{"formula": "cubic TaN", "sg": "Fm-3m, No. 225", "case": "free-standing 1.14 nm thick (111) film, 9-layer slab, Ta-terminated on both sides", "xc": "DFT (r2SCAN)", "remark": "not checked against measurements", "excess energy over the bulk crystal (0 K, surplus atoms referred to Ta metal) [eV/atom]": 0.287, "excess energy per nominal surface area (0 K, surplus atoms referred to Ta metal) [J/m²]": 2.47}